{"compound": "4H-carborundum", "space_group": "P6₃mc, #186", "system": "Pt dopant on a C site (Pt_C), 4H polytype, quasicubic carbon site, +2 charge state", "method": "PBEsol", "remark": "from a small supercell, whose images affect the defect strongly", "on-site force constant of Pt along the softest direction [eV/Å²]": 19.3, "on-site force constant of Pt along the intermediate principal axis [eV/Å²]": 19.3, "maximum principal value of the onsite force-constant tensor Φii of the platinum atom [eV/Å²]": 21.8}
{"compound": "wurtzite AlN", "space_group": "P63mc", "system": "Pt on Al's site, neutral, 3 unpaired electrons", "method": "r2SCAN", "on-site force constant of Pt along the softest direction [eV/Å²]": 10.8, "on-site force constant of Pt along the intermediate principal axis [eV/Å²]": 10.8, "maximum principal value of the onsite force-constant tensor Φii of the platinum atom [eV/Å²]": 11.2}
{"compound": "alpha-gallium mononitride", "system": "Pt dopant on a Ga site (Pt_Ga), neutral defect with 3 unpaired electrons", "method": "PBEsol", "on-site force constant of Pt along the softest direction [eV/Å²]": 9.1, "on-site force constant of Pt along the intermediate principal axis [eV/Å²]": 9.1, "maximum principal value of the onsite force-constant tensor Φii of the platinum atom [eV/Å²]": 10.6}
{"compound": "B1 magnesium monoxide", "system": "Pt dopant on a Mg site (Pt_Mg), charge state +2", "method": "r2SCAN", "Pt self-force constant (same in all directions) [eV/Å²]": 43.9}
{"compound": "diamond cubic elemental silicon", "space_group": "Fd3̄m, #227", "system": "interstitial Pt atom (Ptᵢ), neutral charge state", "method": "PBEsol", "remark": "from a small supercell, whose images affect the defect strongly; rough, as an atom is too loosely held to be harmonic; rough, as it relaxed to another structure than r2SCAN's; that move may be an artifact of one k-point; rough, as its distortion may be an artifact of one k-point", "on-site force constant of Pt along the softest direction [eV/Å²]": 1.9, "on-site force constant of Pt along the intermediate principal axis [eV/Å²]": 10.3, "maximum principal value of the onsite force-constant tensor Φii of the platinum atom [eV/Å²]": 12.2}
{"compound": "monoclinic gallium sesquioxide", "system": "Pt dopant on a Ga site (Pt_Ga), Ga_oct site, defect charge +1", "method": "r2SCAN", "on-site force constant of Pt along the softest direction [eV/Å²]": 39.6, "on-site force constant of Pt along the intermediate principal axis [eV/Å²]": 47.8, "maximum principal value of the onsite force-constant tensor Φii of the platinum atom [eV/Å²]": 50.8}
{"compound": "tetragonal rutile tin(IV) oxide", "system": "Pt dopant on a Sn site (Pt_Sn), neutral charge state", "method": "r2SCAN", "on-site force constant of Pt along the softest direction [eV/Å²]": 36.3, "on-site force constant of Pt along the intermediate principal axis [eV/Å²]": 37.9, "maximum principal value of the onsite force-constant tensor Φii of the platinum atom [eV/Å²]": 49.5}